Simulation summary

Calculations on GdLaON (P2/m, no. 10) with SevenNet-l3i5 (machine-learned potential) yield a shear modulus (VRH average) of 61.82 GPa, a VRH Young's modulus of 163.4 GPa, a largest normal-mode wavenumber at the simulation cell's Brillouin-zone center of 419.1 cm^-1, a Voigt-Reuss-Hill Poisson ratio ν_VRH of 0.322, a longitudinal sound velocity vl (polycrystalline) of 5.324 km/s and a transverse wave speed cT in a polycrystalline solid of 2.730 km/s.
Calculations on Mg2AuN (R3m, no. 160) with PET-OMAD-S (machine-learned potential) yield a shear modulus (VRH average) of 44.99 GPa, a VRH Young's modulus of 116.2 GPa, a single-crystal elastic constant C11 of 169.5 GPa, a single-crystal elastic constant C12 of 57.26 GPa, a single-crystal elastic constant C13 of 60.21 GPa and a single-crystal elastic constant C33 of 145.5 GPa.
With PET-OMat-S (machine-learned potential), we obtain for V2Zn2C (R-3m) a shear modulus (VRH average) of 44.33 GPa, a VRH Young's modulus of 117.7 GPa, a single-crystal elastic constant C11 of 225.9 GPa, a single-crystal elastic constant C12 of 82.81 GPa, a single-crystal elastic constant C13 of 61.04 GPa and a single-crystal elastic constant C33 of 173.1 GPa.
Calculations on WTaSi2 (P-6m2) with PET-OMAD-S (machine-learned potential) yield a shear modulus (VRH average) of 66.04 GPa, a VRH Young's modulus of 178.2 GPa, a single-crystal elastic constant C11 of 213.1 GPa, a single-crystal elastic constant C12 of 162.8 GPa, a single-crystal elastic constant C13 of 204.6 GPa and a single-crystal elastic constant C33 of 315.0 GPa.
With PET-MAD-S 1.6 (machine-learned potential), we obtain for TaRh2Al3 (P4/mmm) a shear modulus (VRH average) of 100.9 GPa, a VRH Young's modulus of 252.5 GPa, a single-crystal elastic constant C11 of 315.1 GPa, a single-crystal elastic constant C12 of 95.43 GPa, a single-crystal elastic constant C13 of 109.2 GPa and a single-crystal elastic constant C33 of 269.6 GPa.
With PET-OMat-S (machine-learned potential), we obtain for half-Heusler ZrRuTe a shear modulus (VRH average) of 68.41 GPa, a VRH Young's modulus of 172.2 GPa, a single-crystal elastic constant C11 of 211.1 GPa, a single-crystal elastic constant C12 of 72.48 GPa, a single-crystal elastic constant C44 of 67.82 GPa and a Voigt-Reuss-Hill Poisson ratio ν_VRH of 0.258.
With Stillinger-Weber (force field), we obtain for ordered Hg0.75Zn0.25Se0.25Te0.75 (Cm, no. 8) a shear modulus (VRH average) of 16.55 GPa, a VRH Young's modulus of 44.46 GPa, a Voigt-Reuss-Hill Poisson ratio ν_VRH of 0.343, a longitudinal sound velocity vl (polycrystalline) of 3.020 km/s, a transverse wave speed cT in a polycrystalline solid of 1.475 km/s and a Debye characteristic temperature from elastic data of 157.3 K.
Calculations on Cr2CSn (P63/mmc, no. 194) with SevenNet-0 (machine-learned potential) yield a shear modulus (VRH average) of 40.98 GPa, a VRH Young's modulus of 113.1 GPa, a single-crystal elastic constant C11 of 214.6 GPa, a single-crystal elastic constant C12 of 141.9 GPa, a single-crystal elastic constant C13 of 125.8 GPa and a single-crystal elastic constant C33 of 202.2 GPa.
Calculations on Cs2Sn2O3 (R-3m, no. 166) with MACE-MPA-0 (machine-learned potential) yield a shear modulus (VRH average) of 13.81 GPa, a VRH Young's modulus of 32.76 GPa, a single-crystal elastic constant C11 of 67.56 GPa, a single-crystal elastic constant C12 of 15.09 GPa, a single-crystal elastic constant C13 of 3.36 GPa and a single-crystal elastic constant C33 of 16.50 GPa.
With MACE-MPA-0 (machine-learned potential), we obtain for Y3CuNi2 (P4/mmm) a shear modulus (VRH average) of 29.20 GPa, a VRH Young's modulus of 77.56 GPa, a single-crystal elastic constant C11 of 123.3 GPa, a single-crystal elastic constant C12 of 48.77 GPa, a single-crystal elastic constant C13 of 50.80 GPa and a single-crystal elastic constant C33 of 128.8 GPa.
Calculations on Au8Mn3Cu (C2/m, no. 12) with SevenNet-0 (machine-learned potential) yield a shear modulus (VRH average) of 11.98 GPa, a VRH Young's modulus of 34.65 GPa, a largest normal-mode wavenumber at the simulation cell's Brillouin-zone center of 188.7 cm^-1, a Voigt-Reuss-Hill Poisson ratio ν_VRH of 0.446, a longitudinal sound velocity vl (polycrystalline) of 2.870 km/s and a transverse wave speed cT in a polycrystalline solid of 0.893 km/s.
Calculations on NbMo5 (P4/mmm, no. 123) with PET-MAD-S 1.6 (machine-learned potential) yield a shear modulus (VRH average) of 89.75 GPa, a VRH Young's modulus of 228.6 GPa, a single-crystal elastic constant C11 of 306.2 GPa, a single-crystal elastic constant C12 of 100.7 GPa, a single-crystal elastic constant C13 of 98.97 GPa and a single-crystal elastic constant C33 of 305.6 GPa.
Calculations on TiMo2Cu (F-43m, no. 216) with MACE-MPA-0 (machine-learned potential) yield a shear modulus (VRH average) of 40.93 GPa, a VRH Young's modulus of 114.3 GPa, a single-crystal elastic constant C11 of 201.2 GPa, a single-crystal elastic constant C12 of 174.3 GPa, a single-crystal elastic constant C44 of 82.40 GPa and a Voigt-Reuss-Hill Poisson ratio ν_VRH of 0.396.
Calculations on BeSiP2 (I-42d) with r2SCAN yield a shear modulus (VRH average) of 76.71 GPa, a VRH Young's modulus of 183.2 GPa, a single-crystal elastic constant C11 of 175.7 GPa, a single-crystal elastic constant C12 of 59.58 GPa and a single-crystal elastic constant C13 of 62.17 GPa.
With PBEsol, we obtain for SrPbSO6 (P312, no. 149) a shear modulus (VRH average) of 41.28 GPa, a VRH Young's modulus of 108.7 GPa, a single-crystal elastic constant C11 of 211.6 GPa, a single-crystal elastic constant C12 of 122.8 GPa and a single-crystal elastic constant C13 of 48.49 GPa.
With MACE-MPA-0 (machine-learned potential), we obtain for Cs2PbSe2O8 (R-3m) a shear modulus (VRH average) of 5.61 GPa, a VRH Young's modulus of 15.31 GPa, a single-crystal elastic constant C11 of 42.72 GPa, a single-crystal elastic constant C12 of 26.19 GPa, a single-crystal elastic constant C13 of 8.92 GPa and a single-crystal elastic constant C33 of 18.89 GPa.
With SevenNet-0 (machine-learned potential), we obtain for Sc3NiGa3Ge2 (P-62m, no. 189) a shear modulus (VRH average) of 23.84 GPa, a VRH Young's modulus of 65.84 GPa, a single-crystal elastic constant C11 of 123.1 GPa, a single-crystal elastic constant C12 of 85.37 GPa, a single-crystal elastic constant C13 of 71.68 GPa and a single-crystal elastic constant C33 of 125.1 GPa.
With PET-OMAD-S (machine-learned potential), we obtain for LuScN2 (Cmmm, no. 65) a shear modulus (VRH average) of 155.7 GPa, a VRH Young's modulus of 372.5 GPa, a Voigt-Reuss-Hill Poisson ratio ν_VRH of 0.197, a longitudinal sound velocity vl (polycrystalline) of 6.909 km/s, a transverse wave speed cT in a polycrystalline solid of 4.246 km/s and a Debye characteristic temperature from elastic data of 610.7 K.
Calculations on ordered In0.5Al0.5O (Pna21, no. 33) with SevenNet-0 (machine-learned potential) yield a shear modulus (VRH average) of 26.90 GPa, a VRH Young's modulus of 65.53 GPa, a Voigt-Reuss-Hill Poisson ratio ν_VRH of 0.218, a longitudinal sound velocity vl (polycrystalline) of 4.153 km/s, a transverse wave speed cT in a polycrystalline solid of 2.494 km/s and a Debye characteristic temperature from elastic data of 321.4 K.
With PBEsol, we obtain for ZnInAlS4 (I-4) a shear modulus (VRH average) of 23.75 GPa, a VRH Young's modulus of 60.09 GPa, a single-crystal elastic constant C11 of 61.78 GPa, a single-crystal elastic constant C12 of 39.07 GPa and a single-crystal elastic constant C13 of 29.89 GPa.
With MACE-MPA-0 (machine-learned potential), we obtain for ordered Hf0.5Zr0.5Ni2B2 (Cmmm, no. 65) a shear modulus (VRH average) of 131.8 GPa, a VRH Young's modulus of 326.3 GPa, a largest normal-mode wavenumber at the simulation cell's Brillouin-zone center of 509.2 cm^-1, an energy relative to the composition-weighted average of HfNi2B2 and ZrNi2B2 in their I4/mmm forms of 0.206 meV/atom, a Voigt-Reuss-Hill Poisson ratio ν_VRH of 0.238 and a longitudinal sound velocity vl (polycrystalline) of 6.610 km/s.
Calculations on RbCuSeTe2 (C2/c, no. 15) with MACE-MPA-0 (machine-learned potential) (remark: doubtful: the cell is unstable against strain in DFT) yield a shear modulus (VRH average) of 6.97 GPa, a VRH Young's modulus of 19.31 GPa, a Voigt-Reuss-Hill Poisson ratio ν_VRH of 0.386, a longitudinal sound velocity vl (polycrystalline) of 2.704 km/s, a transverse wave speed cT in a polycrystalline solid of 1.165 km/s and a Debye characteristic temperature from elastic data of 124.4 K.
Calculations on CsNaCdS2 (P3m1, no. 156) with PBEsol yield a shear modulus (VRH average) of 16.01 GPa, a VRH Young's modulus of 41.02 GPa, a single-crystal elastic constant C11 of 52.04 GPa, a single-crystal elastic constant C12 of 26.62 GPa and a single-crystal elastic constant C13 of 16.75 GPa.
With PET-OMat-S (machine-learned potential), we obtain for Ta2Ni2Sn (Cmmm) a shear modulus (VRH average) of 64.38 GPa, a VRH Young's modulus of 171.2 GPa, a Voigt-Reuss-Hill Poisson ratio ν_VRH of 0.329, a longitudinal sound velocity vl (polycrystalline) of 4.469 km/s, a transverse wave speed cT in a polycrystalline solid of 2.254 km/s and a Debye characteristic temperature from elastic data of 300.7 K.
With PET-OMat-S (machine-learned potential), we obtain for AlSnCu (Ima2, no. 46) a shear modulus (VRH average) of 24.09 GPa, a VRH Young's modulus of 64.48 GPa, a largest normal-mode wavenumber at the simulation cell's Brillouin-zone center of 215.7 cm^-1, an energy relative to the composition-weighted average of Al2Cu and Sn2Cu in their I4/mcm forms of 75.51 meV/atom, a Voigt-Reuss-Hill Poisson ratio ν_VRH of 0.338 and a longitudinal sound velocity vl (polycrystalline) of 3.927 km/s.
With MEAM (force field), we obtain for CoPd5 (P-62m, no. 189) a shear modulus (VRH average) of 75.91 GPa, a VRH Young's modulus of 205.6 GPa, a single-crystal elastic constant C11 of 350.4 GPa, a single-crystal elastic constant C12 of 196.7 GPa, a single-crystal elastic constant C13 of 160.2 GPa and a single-crystal elastic constant C33 of 375.5 GPa.
With MACE-MPA-0 (machine-learned potential), we obtain for Lu4CNO2 (I4/mmm) a shear modulus (VRH average) of 107.2 GPa, a VRH Young's modulus of 260.7 GPa, a single-crystal elastic constant C11 of 287.7 GPa, a single-crystal elastic constant C12 of 64.58 GPa, a single-crystal elastic constant C13 of 80.38 GPa and a single-crystal elastic constant C33 of 362.6 GPa.
With PBEsol, we obtain for KLaTe2 (R-3m, no. 166) a shear modulus (VRH average) of 15.42 GPa, a VRH Young's modulus of 38.83 GPa, a single-crystal elastic constant C11 of 52.48 GPa, a single-crystal elastic constant C12 of 15.35 GPa and a single-crystal elastic constant C13 of 17.74 GPa.
With PET-MAD-S 1.6 (machine-learned potential), we obtain for CaHfGa (P4/nmm, no. 129) a shear modulus (VRH average) of 30.51 GPa, a VRH Young's modulus of 77.11 GPa, a single-crystal elastic constant C11 of 94.52 GPa, a single-crystal elastic constant C12 of 33.13 GPa, a single-crystal elastic constant C13 of 39.77 GPa and a single-crystal elastic constant C33 of 75.87 GPa.
With PBEsol, we obtain for Pt4Al3Sn5 (P-43m) a shear modulus (VRH average) of 37.91 GPa, a VRH Young's modulus of 103.0 GPa, a largest normal-mode wavenumber at the simulation cell's Brillouin-zone center of 246.1 cm^-1, a Voigt-Reuss-Hill Poisson ratio ν_VRH of 0.358, a longitudinal sound velocity vl (polycrystalline) of 4.146 km/s and a transverse wave speed cT in a polycrystalline solid of 1.949 km/s.
Calculations on SrGa2P2 (R-3m, no. 166) with PBEsol+D3(BJ) yield a shear modulus (VRH average) of 46.80 GPa, a VRH Young's modulus of 114.8 GPa, a single-crystal elastic constant C11 of 145.1 GPa, a single-crystal elastic constant C12 of 32.98 GPa, a single-crystal elastic constant C13 of 38.08 GPa and a single-crystal elastic constant C33 of 122.3 GPa.
Calculations on Sr2SiO4 (I4/mmm) with rigid-ion Morse (force field) yield a shear modulus (VRH average) of 54.21 GPa, a VRH Young's modulus of 143.1 GPa, a single-crystal elastic constant C11 of 162.1 GPa, a single-crystal elastic constant C12 of 103.5 GPa, a single-crystal elastic constant C13 of 116.3 GPa and a single-crystal elastic constant C33 of 210.9 GPa.